Gold replacing silicon in β-silicon nitride (space group P63/m) (charge 0, spin 1/2, about C1 symmetry, nucleus: N with 2 Si at 1.73 to 1.74 Å and 1 Au at 2.05 Å, 3.05 Å from the atom with the most spin) was studied in PBEsol on HSE06 geometries (remark: the ground state is unsure; the sign means little, as η is near 1), where its e²Qq/h (¹⁴N) equals 4.18 MHz.